Computed values

Q: What does LDA give for TiNiZn4Cd2 (P4/mmm, #123) (lattice parameters set to MnNiZn4Cd2 values)?
A: The density of electronic states g(E) within roughly 0.2 eV on either side of the Fermi level is 0.382 states/eV per atom.

Task: estimate the TASK result for Rb3ReO4 (Imm2, #44) (uniaxial [001] strain of +2.4%).
Answer: optical absorption threshold at 10 per micron 4.610 eV, R(589 nm) 8.147 %, index of refraction at 589 nm 1.799, extinction coefficient κ (λ = 589 nm) 0.000, index of refraction at 193 nm 2.387 and extinction coefficient κ (λ = 193 nm) 1.297